First-principles data

tetragonal La2Pd4SnSi3 in P-4m2
functional: DFT-r2SCAN
calculated band gap with spin-orbit coupling: 0.00 eV

tetragonal Eu4CmS5 in I4/mmm
functional: DFT-r2SCAN
calculated band gap with spin-orbit coupling: 0.00 eV

rhombohedral PdPt3Ga4 in R3
functional: DFT-r2SCAN
calculated band gap with spin-orbit coupling: 0.00 eV

monoclinic Ba2Pt3NbO12 in C2
functional: DFT-r2SCAN
calculated band gap with spin-orbit coupling: 0.00 eV

orthorhombic TaNbPt in Fmm2
functional: DFT-r2SCAN
calculated band gap with spin-orbit coupling: 0.00 eV

monoclinic Ta4Cr2C3P3 in C2/c
functional: DFT-r2SCAN
calculated band gap with spin-orbit coupling: 0.00 eV

rhombohedral Na4Sc3CrTe8 in R-3m
functional: r2SCAN+rVV10
calculated band gap with spin-orbit coupling: 0.12 eV

tetragonal CuMgIn2Te4 in I-42m
functional: r2SCAN+rVV10
calculated band gap with spin-orbit coupling: 0.00 eV